Calculated properties

Nb$_{2}$CN (11$\bar{2}$0) surface (P$\bar{6}$m2), 4.5 Å film | GGA-PBEsol | surface energy per unit area 3.20 J m-2
Ru2PtAl3 (Cmmm), (010) surface, 12.6 Å film | LDA (remark: doubtful: it includes the strain energy of another functional's geometry) | surface energy per unit area 2.68 J m-2